α-cristobalite SiO2(101) slab bearing 4.9 single silanols (≡Si-OH) per square nanometer of surface, band of the Mg-O stretch of OH2 bonded to Mg (one mode per cell) at the reacting site before the step Mg-O-H* + Hf(NMe2)4 → Mg-O-Hf(NMe2)3* + HNMe2 (earlier: MgCp2 binds at O-H and loses Cp as CpH, then H2O replaces the grafted group's Cp with OH, releasing CpH), 1.6 nm² cell / rev-vdW-DF2 (remark: not checked against measurements; other bonds also changed, which the equation doesn't show; less sure, as it couples to atoms that were held) / IR intensity per cell with the field normal to the surface: 24 km/mol
(0001) surface of β-Si3N4 bearing 6.0 NH2 and 6.0 NH per square nanometer, band of the wag of NH2 bonded to Hf and Si (the lower in wavenumber of 2 such; one mode per cell) at the reacting site after the step N-H* + N-HfCl3* → (N)2HfCl2* + HCl (earlier: HfCl4 binds at N-H and loses Cl as HCl), 1.5 nm² cell / PBEsol (remark: not checked against measurements; another conformer than in r2SCAN+rVV10; the product may have lower forms; less sure, as it couples to atoms that were held) / IR intensity per cell with the field normal to the surface: 8.3 km/mol
a-InGaZnO4 (6.9 OH/nm²), band of the rock of CH3 bonded to N (the 3rd highest in wavenumber of 4 such; one mode per cell) at the reacting site before the step O-H* + O-SiMe2(NMe2)* → (O)2SiMe2* + HNMe2 (earlier: SiMe2(NMe2)2 binds at O-H and loses NMe2 as HNMe2), 1.2 nm² cell / PBEsol (remark: not checked against measurements; one small patch, and a learned potential made the glass; rough, from few k-points) / integrated IR absorption intensity per cell, summed over both in-plane polarisations: 4.1 km/mol
Si(100)-(2×1)-H phase with all dimers doubly occupied as H–Si–Si–H, band of the bend of CH bonded to two C (mixed with the C-C stretch of CH bonded to two C; the 2nd highest in wavenumber of 9 such; one mode per cell) at the reacting site after the step Si-H* + SiPh(OMe)3 → Si-SiPh(OMe)2* + MeOH, 1.2 nm² cell / rev-vdW-DF2 (remark: not checked against measurements; the product may have lower forms) / IR intensity per cell with the field normal to the surface: 0.5 km/mol
hydroxylated α-Al2O3(0001) (15.3 bridging OH/nm²), band of the antisymmetric Al-C stretch of CH3 bonded to Al (the lower in wavenumber of 2 such; 2 modes per cell) at the reacting site after the step O-SiMe3* + Al2Me6 → O-Al2Me5* + SiMe4 (earlier: SiMe3(NMe2) binds at O-H and loses NMe2 as HNMe2), 1.4 nm² cell / rev-vdW-DF2 (remark: not checked against measurements; the product may have lower forms; less sure, as it couples to atoms that were held) / IR intensity per cell with the field normal to the surface: 18 km/mol